{"compound": "BaPd2Ga", "space_group": "R-3m", "system": "(11-20) surface, 8.8 Å film", "method": "DFT (r2SCAN)", "mean nearest-neighbour distance [angstrom]": 2.710, "height difference between the highest and lowest nuclei in the film [angstrom]": 7.122, "shortest interatomic distance d_min [angstrom]": 2.525}
{"compound": "(110) Tl2S2Te surface", "space_group": "No. 36", "system": "5.9 Å thick layer", "method": "DFT (r2SCAN)", "mean nearest-neighbour distance [angstrom]": 2.631, "height difference between the highest and lowest nuclei in the film [angstrom]": 5.668, "shortest interatomic distance d_min [angstrom]": 2.387}
{"compound": "(10-10) AgAl5 surface", "space_group": "No. 164", "system": "7.4 Å thick layer", "method": "DFT (r2SCAN)", "mean nearest-neighbour distance [angstrom]": 2.685, "height difference between the highest and lowest nuclei in the film [angstrom]": 6.977, "shortest interatomic distance d_min [angstrom]": 2.643}
{"compound": "(11-20) Mg2SeTe surface", "space_group": "No. 156", "system": "6.6 Å thick layer", "method": "hybrid DFT (HSE06)", "mean nearest-neighbour distance [angstrom]": 2.578, "height difference between the highest and lowest nuclei in the film [angstrom]": 4.938, "shortest interatomic distance d_min [angstrom]": 2.490}
{"compound": "Ti3Ru2Pt", "space_group": "P4/mmm", "system": "(110) surface, 4.4 Å film", "method": "DFT (r2SCAN)", "mean nearest-neighbour distance [angstrom]": 2.493, "height difference between the highest and lowest nuclei in the film [angstrom]": 2.185, "shortest interatomic distance d_min [angstrom]": 2.458}
{"compound": "Ti2Ta2Zn", "space_group": "Fmmm", "system": "(100) surface, 5.2 Å film", "method": "DFT (r2SCAN)", "mean nearest-neighbour distance [angstrom]": 2.672, "height difference between the highest and lowest nuclei in the film [angstrom]": 3.618, "shortest interatomic distance d_min [angstrom]": 2.656}
{"compound": "(010) ScWO4 surface", "space_group": "No. 65", "system": "6.9 Å thick layer", "method": "DFT (r2SCAN)", "mean nearest-neighbour distance [angstrom]": 1.969, "height difference between the highest and lowest nuclei in the film [angstrom]": 6.322, "shortest interatomic distance d_min [angstrom]": 1.939}
{"compound": "(001) Li2AuSn2 surface", "space_group": "No. 141", "system": "14.7 Å thick layer", "method": "DFT (r2SCAN)", "mean nearest-neighbour distance [angstrom]": 2.718, "height difference between the highest and lowest nuclei in the film [angstrom]": 12.92, "shortest interatomic distance d_min [angstrom]": 2.673}
{"compound": "Co4NiAl3", "space_group": "R3m", "system": "(11-20) surface, 3.9 Å film", "method": "DFT (PBEsol)", "mean nearest-neighbour distance [angstrom]": 2.350, "height difference between the highest and lowest nuclei in the film [angstrom]": 3.031, "shortest interatomic distance d_min [angstrom]": 2.210}
{"compound": "rutile VO2", "space_group": "P42/mnm", "system": "(101) surface, 9.5 Å film", "method": "DFT (r2SCAN)", "mean nearest-neighbour distance [angstrom]": 1.771, "height difference between the highest and lowest nuclei in the film [angstrom]": 8.680, "shortest interatomic distance d_min [angstrom]": 1.665}
{"compound": "(110) YbPb surface", "space_group": "No. 123", "system": "10.0 Å thick layer", "method": "DFT (r2SCAN)", "remark": "doubtful", "mean nearest-neighbour distance [angstrom]": 3.357, "height difference between the highest and lowest nuclei in the film [angstrom]": 7.649, "shortest interatomic distance d_min [angstrom]": 3.353}
{"compound": "(11-20) CsHgTlCl6 surface", "space_group": "No. 149", "system": "3.4 Å thick layer", "method": "DFT (r2SCAN)", "mean nearest-neighbour distance [angstrom]": 2.524, "height difference between the highest and lowest nuclei in the film [angstrom]": 3.639, "shortest interatomic distance d_min [angstrom]": 2.314}
{"compound": "(110) IrNiSi surface", "space_group": "No. 216", "system": "11.5 Å thick layer", "method": "DFT (r2SCAN)", "mean nearest-neighbour distance [angstrom]": 2.336, "height difference between the highest and lowest nuclei in the film [angstrom]": 9.613, "shortest interatomic distance d_min [angstrom]": 2.314}
{"compound": "(110) Y2AuP2O surface", "space_group": "No. 12", "system": "7.7 Å thick layer", "method": "DFT (r2SCAN)", "mean nearest-neighbour distance [angstrom]": 2.250, "height difference between the highest and lowest nuclei in the film [angstrom]": 6.495, "shortest interatomic distance d_min [angstrom]": 2.075}
{"compound": "RhCoZnAl", "space_group": "F-43m", "system": "(110) surface, 4.1 Å film", "method": "DFT (r2SCAN)", "mean nearest-neighbour distance [angstrom]": 2.531, "height difference between the highest and lowest nuclei in the film [angstrom]": 2.618, "shortest interatomic distance d_min [angstrom]": 2.516}
{"compound": "RhCoPt2", "space_group": "R-3m", "system": "(10-10) surface, 7.8 Å film", "method": "DFT (PBEsol)", "mean nearest-neighbour distance [angstrom]": 2.553, "height difference between the highest and lowest nuclei in the film [angstrom]": 6.983, "shortest interatomic distance d_min [angstrom]": 2.403}